Computed values

the gas-phase dissociative ionization e⁻ + BiH3 → BiH2⁺ + H + 2 e⁻ by CCSD(T)//ωB97X-D3(BJ) (remark: not checked against measurements) => thermochemical onset at 0 K 10.57 eV
dissociative ionization of gaseous ZrCl4(C2H4) into ZrCl3(C2H4) + Cl⁺ + 2 e⁻ by electron impact by r²SCAN-D4//ωB97X-D3(BJ) (remark: not checked against measurements) => thermochemical onset at 0 K 16.93 eV
gas-phase ion-pair formation e⁻ + SnMe2F → SnMe2⁺ + F⁻ + e⁻ by B2GP-PLYP-D3(BJ)//ωB97X-D3(BJ) (remark: not checked against measurements) => thermochemical onset at 0 K 8.28 eV
the gas-phase dissociative electron attachment e⁻ + SiH2(OSiH3) → SiH2 + SiH3O⁻ by ωB97M-V//ωB97X-D3(BJ) (remark: not checked against measurements) => thermochemical onset at 0 K 1.15 eV
O⁻ + Hf channel in DEA to gaseous HfO by r²SCAN-D4//ωB97X-D3(BJ) (remark: not checked against measurements; includes a large, rough spin-orbit shift; an atom's spin-orbit lowering may be too small) => thermochemical onset at 0 K 6.74 eV
gas-phase dissociative ionization e⁻ + SnMe3(SiMe3) → SnMe3 + SiMe3⁺ + 2 e⁻ by B2GP-PLYP-D3(BJ)//ωB97X-D3(BJ) (remark: not checked against measurements) => thermochemical onset at 0 K 9.14 eV
dissociation of an isolated SiF2ClBr molecule into SiFClBr and F⁻ upon capture of a free electron by CCSD(T)//ωB97X-D3(BJ) (remark: not checked against measurements) => thermochemical onset at 0 K 3.41 eV
HfH2⁻ + O dissociation channel of electron attachment to an isolated Hf(O)H2 molecule by CCSD(T)//ωB97X-D3(BJ) (remark: not checked against measurements) => thermochemical onset at 0 K 7.24 eV
gas-phase dissociative ionization e⁻ + Te(OMe) → Te⁺ + OCH3 + 2 e⁻ by ωB97M-V//ωB97X-D3(BJ) (remark: not checked against measurements) => thermochemical onset at 0 K 11.06 eV
dissociative ionization of gaseous SiF3(OH) into SiF2(OH) + F⁺ + 2 e⁻ by electron impact by B2GP-PLYP-D3(BJ)//ωB97X-D3(BJ) (remark: not checked against measurements) => thermochemical onset at 0 K 24.34 eV
the gas-phase dissociative ionization e⁻ + PH2(SH) → PH(SH) + H⁺ + 2 e⁻ by ωB97M-V//ωB97X-D3(BJ) (remark: not checked against measurements) => thermochemical onset at 0 K 16.66 eV
dissociative electron capture by gaseous Ni(CO)(PH3) to form the Ni(CO)⁻ anion and neutral PH3 by r²SCAN-D4//ωB97X-D3(BJ) (remark: not checked against measurements) => thermochemical onset at 0 K 0.86 eV
the gas-phase dissociative ionization e⁻ + HfI4 → HfI3⁺ + I + 2 e⁻ by PBE0-D3(BJ)//ωB97X-D3(BJ) (remark: not checked against measurements) => thermochemical onset at 0 K 10.98 eV
gas-phase dissociative electron attachment e⁻ + AlMe2(NMe2) → AlMe2⁻ + NMe2 by CCSD(T)//ωB97X-D3(BJ) (remark: not checked against measurements) => thermochemical onset at 0 K 3.17 eV
dissociation of an isolated RhH(PF3)4 molecule into Rh(PF3)4 and H⁻ upon capture of a free electron by B2GP-PLYP-D3(BJ)//ωB97X-D3(BJ) (remark: not checked against measurements) => thermochemical onset at 0 K 2.69 eV
the gas-phase dissociative electron attachment e⁻ + SiFCl → SiF⁻ + Cl by r²SCAN-D4//ωB97X-D3(BJ) (remark: not checked against measurements) => thermochemical onset at 0 K 3.62 eV
the gas-phase dissociative electron attachment e⁻ + Ge(allyl)Me3 → Ge(allyl)Me2⁻ + CH3 by B2GP-PLYP-D3(BJ)//ωB97X-D3(BJ) (remark: not checked against measurements) => thermochemical onset at 0 K 1.99 eV
gas-phase dissociative electron attachment e⁻ + iPr-fmd → (CH3)2CHNCNCH(CH3)2 + H⁻, parent molecule: the neutral radical of the N,N'-diisopropylformamidinato ligand by CCSD(T)//ωB97X-D3(BJ) (remark: not checked against measurements) => thermochemical onset at 0 K 0.72 eV
electron-impact cracking of W(CO)2(NO) gas to W(CO)2⁺ + NO + 2e⁻ by B2GP-PLYP-D3(BJ)//ωB97X-D3(BJ) (remark: not checked against measurements; spin-contaminated; a ground state's spin is unsure) => thermochemical onset at 0 K 10.96 eV
gas-phase dissociative ionization e⁻ + Sb(OMe)2 → Sb(OMe)⁺ + OCH3 + 2 e⁻ by PBE0-D3(BJ)//ωB97X-D3(BJ) (remark: not checked against measurements) => thermochemical onset at 0 K 10.45 eV
the gas-phase dissociative electron attachment e⁻ + Si(CF3)Cl → SiCl⁻ + CF3 by PBE0-D3(BJ)//ωB97X-D3(BJ) (remark: not checked against measurements) => thermochemical onset at 0 K 1.44 eV
the gas-phase dissociative electron attachment e⁻ + GaHBr → GaH + Br⁻ by CCSD(T)//ωB97X-D3(BJ) (remark: not checked against measurements) => thermochemical onset at 0 K -0.99 eV
dissociative electron capture by gaseous Ir(CO)(N2) to form the Ir(N2)⁻ anion and neutral CO by B2GP-PLYP-D3(BJ)//ωB97X-D3(BJ) (remark: not checked against measurements; a ground state's spin is unsure) => thermochemical onset at 0 K 1.55 eV
gas-phase dissociative ionization e⁻ + Si(vinyl)F3 → Si(vinyl)F2⁺ + F + 2 e⁻ by ωB97M-V//ωB97X-D3(BJ) (remark: not checked against measurements) => thermochemical onset at 0 K 14.36 eV